Simulation summary

With DFT (r2SCAN), we obtain for a platinum atom occupying an aluminum lattice site in alpha-aluminium oxide (space group R-3c, #167) a nearest-neighbour Pt–Al distance, charge state -5 of 2.29 Å and a distance of the Pt atom from the lattice site, charge -5 of 1.15 Å. With PBEsol on rescaled r²SCAN geometries, we obtain for a freestanding 1.04-nm-thick (111)-oriented thin film of cubic purple gold (AuAl2) (space group Fm-3m, #225) (9-atomic-layer slab, both surfaces Al-terminated, unrelaxed spacing of 0.87 Å to the subsurface Au layer, T = 300 K, transport along [1-21]) (remark: not checked against measurements) a Sharvin conductance per unit width of 9.57 G₀/nm, an area-normalized ballistic conductance of 0.714 ×10¹⁵ S/m², a ballistic G/A as a fraction of the bulk value of 0.956 and a conductivity normalised by its bulk value at the same constant τ of 0.654. Calculations on Ge on Al's site next to S on N's site in wurtzite AlN (space group P63mc) (charge -1, spin 1/2, about Cs symmetry, nucleus: N with 4 Al at 1.86 to 1.91 Å, 3.16 Å from the atom with the most spin) with hybrid DFT (HSE06) yield a PAW-sphere p spin population of the atom of 0.019 electrons. With r²SCAN+rVV10, we obtain for a shorted metal-ferroelectric-metal structure of Pca2_1 Hf0.5Zr0.5O2(001) with Ta-terminated TaN(111) as top and bottom electrodes (single-domain ordered alloy with 8 cation layers, abrupt contacts to rock-salt TaN strained to the film's lattice, zero of polarization at cubic fluorite, polarized away from the top contact, where 1/2 N is added per outermost cation) (remark: not checked against measurements; an electrode reconstructed) a film-center-to-bulk ratio of out-of-plane polarization of 112 %. With LAK on r²SCAN geometries, we obtain for an In atom (neighbours O at 2.12, 2.12, 2.15, 2.16 and 2.23 Å; nearest metal Zn at 3.19 Å; 3.91 Å from the defect) at an O vacancy with one H 3.8 Å away (charge 0; as H on metal; the missing O was bonded to 1 In and 2 Zn; the metals nearest to the vacant site are Zn at 1.8 Å, In at 1.9 Å, Zn at 2.1 Å, Zn at 2.5 Å and Zn at 3.2 Å) in InGaZnO4 (amorphous, low density, 5.24 g/cm³) (remark: not checked against measurements; a learned potential made the glass; the isotropic part lacks core polarization; this form is never the stable one in HSE06) an isotropic hyperfine parameter a for In-115 of 56.4 MHz, a weakest principal hyperfine coupling to the indium-115 nucleus of 54.4 MHz, a ¹¹⁵In HFCC (intermediate-magnitude principal component) of 54.6 MHz and a ¹¹⁵In A-tensor principal value (largest by absolute value) of 60.1 MHz. With hybrid DFT (HSE06), we obtain for N on As's site next to interstitial H in zinc-blende GaAs (space group F-43m) (net spin 1 μB at charge 0 and 0 μB at charge -1, in a metastable form at charge 0) an ε(−1/0) − Ev of 0.76 eV and an Ec − ε(−1/0) of 0.59 eV. Calculations on a lone Zr ad-atom on Au(111) with r²SCAN+rVV10 (remark: this method missed its lab check on metal adatoms; the adatom is metastable, as it's lower once it enters or rearranges the surface) yield an adatom adsorption energy E_ads (gas-phase atom as zero, negative if bound) of -4.602 eV. Calculations on HF-adsorbed fluorinated m-HfO2(-111) (rearranged, with surface F, 0.8 HF/nm²) (surface unit cell of 1.31 nm²) with r²SCAN+rVV10 (remark: a rebuilt layer, which a real surface needn't reach; from a provisional projection) yield an average ICOHP per intact back bond to F or O prior to modification, for surface Hf subsequently coordinated by 1 added F of -4.27 eV and a mean ICOHP of the unbroken Hf–F and Hf–O backbonds after surface modification (surface Hf bound to 1 of the added F atoms) of -4.06 eV. With harmonic transition-state theory on RPBE//rev-vdW-DF2, we obtain for the reaction CH3CH2OH* → CH3CH2O* + H* on Rh(111) precovered with 1.3 hfac per nm² (1.57 nm² cell, hfac: hexafluoroacetylacetonate) (remark: any barrier to entering the layer is left out) a log10 of the reactive sticking coefficient at 300 °C, neglecting site blocking by the layer of -12.1. With detailed balance with unit sticking on rev-vdW-DF2, we obtain for the Mo(C6H6)2 adsorbate on Mo(111) (remark: this method missed its lab check on binding energies) a desorption rate constant at 200 °C, log10(k/s⁻¹) of 1.2. Calculations on interstitial Br in VSi2 (space group P6222) (most stable site, Br takes a site of Si and pushes that atom out, Br next to 5 V and 9 Si, host Si displaced off the lattice sites, Br taken from Br2 gas) with RPBE on rescaled r²SCAN geometries (remark: not checked against measurements; the lowest interstitial has a host atom off its site, which may take a high barrier to reach; in the undisturbed crystal it would dissolve less, bind to vacancies much more strongly and perhaps move faster) yield a solution energy without ZPE correction of 7.91 eV and a heat of solution with the ZPE correction calculated in r2SCAN of 7.93 eV. With rev-vdW-DF2, we obtain for the transition state for H penetration into the Al-terminated NiAl(100) surface (1.5 H/nm², most stable subsurface site at depth ≤ 2.15 Å ↔ most stable site at depth 2.15–4.3 Å) a H vib. freq. (fixed host, lower of 2 modes ⊥ to path) of 833 1/cm and a H vibrational frequency (higher of two transverse modes, frozen lattice) of 1562 1/cm. Calculations on the complex formed by a lithium atom occupying a gallium lattice site and an arsenic atom occupying a nitrogen lattice site in gallium(III) nitride (GaN) (charge -1, spin 1/2, about C3v symmetry, nucleus: Ga with 3 N at 1.93 to 1.95 Å and 1 As at 2.30 Å, 2.3 Å from the atom with the most spin, mean of 3 alike) with DD-PBE0 on HSE06 geometries (remark: the isotropic part lacks core polarization) yield a Fermi contact term for ⁶⁹Ga of -3.65 MHz and a Ga-69 dipolar hyperfine constant A_dip (A∥ = A_iso + 2A_dip) of 7.18 MHz. With binary-encounter-Bethe (BEB) theory on Hartree-Fock orbitals with an ωB97M-V threshold, we obtain for gaseous Mg(vinyl)Cl (name: chloro(vinyl)magnesium) (remark: not checked against measurements) an electron-impact TICS at 12 eV of 0.629 Å². With PBEsol on HSE06 geometries, we obtain for Al on B's site next to B on N's site in h-BN (space group P63/mmc) (at the measured lattice, charge +3, spin 1/2, about Cs symmetry, nucleus: Al with 3 N at 1.98 to 1.99 Å and 1 B at 2.13 Å, part of the defect, 2.13 Å from the atom with the most spin) a ²⁷Al nuclear quadrupole coupling constant (NQCC) of 10.2 MHz and a net unpaired spin inside the atomic Voronoi polyhedron of 0.112 electrons. With RPBE//rev-vdW-DF2, we obtain for N2H4* dissociation to NH2NH* + H* on O/Ru(0001) with 5.9 O atoms/nm² (periodic surface cell of 1.02 square nanometres) an ETS − EIS, with the adsorbed reactant as initial state of 1.13 eV, a reverse reaction barrier with respect to separately adsorbed products of 1.19 eV and a ΔETS relative to the clean surface (gas-phase reference for both) of 0.12 eV.